Computed values

## BaIr2Sn2 in #67, point defect Rh_Ir (4-fold site), 1 in 12
DFT (LDA) results
remark: doubtful: it includes the strain energy of another functional's geometry
substitution energy: -0.45 eV

## SnSi7C2Ge6 in Cm, P substituting for C (4-fold site), 1 in 6
MACE-MPA-0 (machine-learned potential) results
substitution energy: -1.80 eV

## ScZrS in P4/nmm, Mo substituting for Sc, 1 in 8
DFT (PBEsol) results
remark: doubtful: the cell isn't fully relaxed
substitution energy: 3.00 eV

## Sc2HfRu3 in #164, point defect Cu_Ru (next to 1 Hf and 7 Sc), 1 in 18
hybrid DFT (HSE06) results
remark: doubtful: it includes the strain energy of another functional's geometry
substitution energy: 0.41 eV